Computed values

Crystal  Space group  System  Theory  Remark  Result
m-HfO$_2$  -  substitutional nitrogen impurity at the oxygen site (N$_{O}$), 3-coordinate O site, mean O–Hf bond length 2.08 Å, spin-only moments 1 μB (charge +6) and 0 μB (charge +5), charge +5 in a higher-lying local minimum  r2SCAN meta-GGA  it has rearranged away from the named sites; an unsure charge correction; one charge would lose its carrier to a band; the host itself traps this carrier about as well; this method missed its lab check  transition level above valence band (+6/+5) -0.36 eV; transition level below conduction band (+6/+5) 4.95 eV
4H-SiC  P63mc  Pd on Si's site, on the hexagonal site of Si, net spin 1 μB at charge +1 and 2 μB at charge 0  r2SCAN meta-GGA  this method missed its lab check  transition level above valence band (+1/0) 0.68 eV; transition level below conduction band (+1/0) 1.92 eV